- ZrAu3 (I4/mmm): PBEsol θ_D^el 211.0 K
- K4ZnNiSe4 (C2/m): SevenNet-l3i5 (machine-learned potential) θ_D^el 201.7 K